baddeleyite-type hafnium dioxide, interstitial Li complexed with Sr substituting for Hf, charge 0, spin 1/2, about C1 symmetry, nucleus: Hf with 7 O at 2.02 to 2.21 Å, 2.2 Å from the atom with the most spin by HSE06 hybrid DFT (remark: this charge is never the stable one; the isotropic part lacks core polarization) -> ¹⁷⁷Hf Fermi contact hyperfine interaction -9.04 MHz, dipolar ¹⁷⁷Hf hyperfine coupling constant T (A∥ = a_iso + 2T) -0.36 MHz